At the r2SCAN+rVV10 level, the reaction Si-CH3 + CH3OH → Si-OCH3 + CH4 of one molecule with one Si-CH3 bond in amorphous porous organosilicate (SiCOH) with a 2:3 molar ratio of methyl groups to silicon (Si27C18O45H54 structural model) (one bond picked for low TS energy, initial length 1.84 Å, attacked Si coordination: 3 O + 1 C, leaving C coordination: 3 H + 1 Si (111°, 111°, 112° to the bond), values for the product) (remark: the glass is a bond-switching model) shows a Bader effective charge of the Si being attacked of 3.26 e and a Bader charge q of the O from the incoming molecule of -1.40 e.